Calculated properties

Compound, Symmetry, System, Theory, Remark, Result
RbSr₂BiO₅, "Immm, orthorhombic", -, SevenNet-l3i5 (machine-learned potential), -, E_form -1.92 eV per atom
MgZn₂O₃, "P3m1, trigonal", uniaxial [112̄0] strain of +2.4%, DFT-PBEsol, -, lowest zone-centre optic mode frequency (negative when imaginary) 54.81 cm-1
Ga₆NP₄As, "P3m1, trigonal", -, GFN1-xTB (tight binding), without LO-TO splitting, maximum zone-center phonon frequency (no LO-TO splitting) 434 cm-1
HfTa₃O₆, "R3̄, rhombohedral", -, PET-OMat-S (machine-learned potential), -, elastic modulus C44 77.15 GPa; Poisson's ratio (Voigt–Reuss–Hill average) 0.296; longitudinal acoustic velocity (polycrystalline average) 4.833 km s⁻¹; shear sound speed (polycrystalline) 2.602 km s⁻¹; elastic-constant Debye temperature TD 357.3 K
Ti₂Cu₃Ag₃, "Pmm2, orthorhombic", -, DFT-PBEsol, -, V/N 14.5 Å³/atom
Ti₂FeCo₉, "P4/mmm, tetragonal", -, DFT-PBEsol, -, total magnetic moment per atom 0.95 μB/atom
TiAg6Al5, Cmmm, -, PET-OMat-S (machine-learned potential), without LO-TO splitting, maximum zone-center phonon frequency (no LO-TO splitting) 256 cm-1
FeCoPtNi, "P2/m, monoclinic", -, SevenNet-l3i5 (machine-learned potential), -, V/N 12.4 Å³/atom